DFT results

* rock-salt SrO (Fm-3m), on the r2SCAN structure: r²SCAN with independent particles and r²SCAN's gap, at long wavelengths RI 1.89, refractive index anisotropy (Δn) 0.000 [experiment: refractive index = 1.87 (rock-salt, at 589 nm)]